Calculated properties

PW6B95-D3(BJ) on a saddle from the learned potential OrbMol-v2 gives the gas-phase oxidative addition Rh(MeCp) + GeH4 → RhH(GeH3)(MeCp) (remark: not checked against measurements; DFT didn't confirm this saddle) a transition-state electronic energy relative to the separated reactants, triplet path, step 2 of 2 of -102.8 kJ mol⁻¹.